Simulation summary

When the Pt-Zn-Ga compound Pt3ZnGa2 (P4/mmm, #123) is calculated with DFT-r2SCAN, the volume is 14.6 Å³/atom.

When Al4NAs3 (Amm2, #38) is calculated with DFT-r2SCAN, the lowest optical phonon at the zone centre (negative if imaginary) is 59.76 cm⁻¹.

We ran DFT-HSE06 on the La-Cu compound La3Cu2 (Fmmm, #69) and found that its calculated band gap is 0.00 eV.

When the Ti-Pt-Ga compound Ti6PtGa (Pm-3, #200) is calculated with rSCAN, the energy of formation is -0.52 eV/atom.